Calculated properties

With PW6B95-D3(BJ)//ωB97X-D3(BJ), we obtain for the gas-phase insertion pathway from SiH3N(CH3)2 + SiH2 to CH3N(CH3)SiH2SiH3 a reaction enthalpy at 298 K of -229.2 kJ/mol.

With PBE0-D3(BJ)//ωB97X-D3(BJ), we obtain for the gas-phase reaction Si(CH3)3(NHSi(CH3)3) + SiH(OSiH3)3 → Si(CH3)3(Si(OSiH3)3) + Si(CH3)3(NH2) (second reactant: a molecular model of a hydride; surface modeled: silica) (remark: not checked against measurements) a reaction enthalpy at 298 K of 70.8 kJ/mol.

With r2SCAN-D4//PBE0-D3(BJ), we obtain for the gas-phase reaction OCHCHCO → CHCHO + CO (remark: not checked against measurements; a species has a lower, rearranged form) a reaction enthalpy at 298 K of 335.3 kJ/mol.

With RPBE//PBE0-D3(BJ), we obtain for the gas-phase reaction CH3CH(CH3)CH3 → CH3C(CH3)CH3 + H (remark: not checked against measurements) a reaction enthalpy at 298 K of 365.3 kJ/mol.

With CCSD(T)//ωB97X-D3(BJ), we obtain for the reaction RuOF4(g) + Si2H6(g) → RuO(SiH3)F3(g) + SiH3F(g) (remark: not checked against measurements; a species has a lower, rearranged form) a reaction enthalpy at 298 K of -244.1 kJ/mol.

With ωB97M-V//ωB97X-D3(BJ), we obtain for the gas-phase insertion Pt(CH3)2(cod) + SiCl2 → Pt(SiCl2CH3)(CH3)(cod) (cod: 1,5-cyclooctadiene) (remark: this method missed its lab check on transition metals' reaction enthalpies) a reaction enthalpy at 298 K of -269.2 kJ/mol, a Gibbs energy of reaction at 100 °C and 1 bar of -203.3 kJ/mol, a Gibbs energy of reaction at 200 °C and 1 bar of -185.0 kJ/mol, a Gibbs energy of reaction at 300 °C and 1 bar of -166.8 kJ/mol and a Gibbs energy of reaction at 400 °C and 1 bar of -148.7 kJ/mol.

Calculations on the gas-phase reaction InMe2Cl + NH3 → InMe2(NH2) + HCl with ωB97M(2)//PBE0-D3(BJ) (remark: not checked against measurements) yield a reaction enthalpy at 298 K of 115.7 kJ/mol.

Calculations on the protonolysis reaction SiHCl3(g) + CH3CH(CH3)OH(g) → SiHCl2OCH(CH3)2(g) + HCl(g) with CCSD(T)//ωB97X-D3(BJ) yield a reaction enthalpy at 298 K of -32.4 kJ/mol.

Calculations on the reaction TaF5(g) + SiHCl3(g) → Ta(SiCl3)F4(g) + HF(g) with r2SCAN-D4//ωB97X-D3(BJ) (remark: not checked against measurements) yield a reaction enthalpy at 298 K of 184.5 kJ/mol.

With CCSD(T)//ωB97X-D3(BJ), we obtain for the gas-phase ligand-exchange reaction Ga(CH3)3 + SiH2Cl2 → Ga(CH3)2Cl + SiH2ClCH3 (remark: not checked against measurements) a reaction enthalpy at 298 K of -61.1 kJ/mol.

Calculations on the gas-phase reaction TiCp2Cl2 + HF → TiCpFCl2 + CpH with CCSD(T)//PBE0-D3(BJ) (remark: not checked against measurements) yield a reaction enthalpy at 298 K of -25.1 kJ/mol.

With PW6B95-D3(BJ)//ωB97X-D3(BJ), we obtain for the gas-phase abstraction Ru(CH2CHCHCH2)(PhEt) + Cl → Ru(cyclo[C(CH2CH2)CHCHCHCHCH])(CH2CHCHCH2) + HCl (PhEt: ethylbenzene) (remark: the same calculation in ωB97M-V missed its lab check on transition metals' reaction enthalpies) a reaction enthalpy at 298 K of -10.3 kJ/mol.

With PBE0-D3(BJ)//ωB97X-D3(BJ), we obtain for the gas-phase ligand exchange WCl6 + SiH2I2 → WCl5I + SiH2ClI (remark: not checked against measurements) a reaction enthalpy at 298 K of -3.6 kJ/mol.

Calculations on IrCl3 + H2 → IrH2Cl3 (gas phase, oxidative addition) with PW6B95-D3(BJ)//ωB97X-D3(BJ) (remark: the same calculation in ωB97M-V missed its lab check on transition metals' reaction enthalpies; a species has a lower, rearranged form; strong spin-orbit coupling is left out) yield a reaction enthalpy at 298 K of -45.0 kJ/mol.

With ωB97M-V//PBE0-D3(BJ), we obtain for the gas-phase reaction AlH(CH3)I → AlH(CH3) + I (remark: not checked against measurements) a reaction enthalpy at 298 K of 355.2 kJ/mol.

With PW6B95-D3(BJ)//ωB97X-D3(BJ), we obtain for the gas-phase reaction Si(CH3)3(OCH3) + cyclo[OSiH2OSiH2] → Si(CH3)3(OSiH2OSiH2OCH3) (second reactant: a molecular model of a siloxane ring of two Si; surface modeled: silica) (remark: not checked against measurements) a reaction enthalpy at 298 K of -151.9 kJ/mol.